monoclinic Mg3Zn4O7 (space group Cm), Cm ordered phase, 52% dissimilar pairs / LAK (remark: doubtful: it includes the strain energy of another functional's geometry) / E − E(Cm order, 48% unlike pairs): -0.641 meV atom⁻¹
monoclinic Ga4Al3As7 (space group Cm), Cm ordered phase, 52% dissimilar pairs / PBE / E − E(Cm order, 48% unlike pairs): 0.214 meV atom⁻¹
In2TeSe (space group Cm) / PBE+D3 (remark: doubtful: it includes the strain energy of another functional's geometry) / E − E(Cm order, 48% unlike pairs): 5.458 meV atom⁻¹